Si, aluminum substitutional neighboring an indium substitutional, charge -1, spin 1/2, about C3v symmetry, nucleus: Si with 3 Si at 2.33 to 2.34 Å and 1 In at 2.52 Å, 4.17 Å from the atom with the most spin, mean of 3 alike
functional: r²SCAN on HSE06 geometries
net spin on the atom (in its Voronoi cell): 0.032 electrons

4H-SiC (No. 186), carbon vacancy defect, 4H polytype, charge +1, spin 1/2, on the quasi-cubic site of C, about Cs symmetry, nucleus: Si with 3 C at 1.86 to 1.90 Å, 3.24 Å from the atom with the most spin, mean of 2 alike
functional: PBEsol on HSE06 geometries
net spin on the atom (in its Voronoi cell): 0.133 electrons

β-Si3N4, nitrogen vacancy defect, charge +2, spin 1/2, on the N site with 3 Si at a mean 1.73 Å, about Cs symmetry, nucleus: Si with 3 N at 1.68 Å, 3.5 Å from the atom with the most spin
functional: DFT-HSE06
remark: this charge is never the stable one
net spin on the atom (in its Voronoi cell): 0.195 electrons
net s spin on the atom (in its PAW sphere): 0.009 electrons
net p spin on the atom (in its PAW sphere): 0.032 electrons
net d spin on the atom (in its PAW sphere): 0.011 electrons

quartz (SiO2) (No. 154), carbon atom occupying a silicon lattice site, charge -1, spin 1/2, about C1 symmetry, nucleus: Si with 4 O at 1.60 to 1.63 Å, 2.9 Å from the atom with the most spin
functional: DFT-HSE06
remark: this charge is never the stable one
net spin on the atom (in its Voronoi cell): 0.021 electrons
net s spin on the atom (in its PAW sphere): 0.006 electrons
net p spin on the atom (in its PAW sphere): 0.009 electrons
net d spin on the atom (in its PAW sphere): 0.004 electrons

monoclinic HfO2, interstitial ruthenium atom, charge -1, spin 1/2, about C1 symmetry, nucleus: Ru with 4 O at 2.04 to 2.28 Å and 5 Hf at 2.59 to 2.76 Å, part of the defect and with the most spin
functional: DD-PBE0 on HSE06 geometries
remark: this charge is never the stable one
net spin on the atom (in its Voronoi cell): 0.840 electrons